diamond cubic Si (space group Fd-3m), Re substitutional, charge 0, spin 1/2, about D2d symmetry, nucleus: Si with 4 Si at 2.35 to 2.36 Å, 3.86 Å from the atom with the most spin, mean of 8 alike / PBEsol on HSE06 geometries (remark: another electronic state than HSE06's; not a gapped ground state in this method; the isotropic part lacks core polarization) / Fermi-contact hyperfine coupling a for silicon-29: -0.26 MHz / axial component b of the ²⁹Si hyperfine tensor (A∥ = a + 2b): 0.20 MHz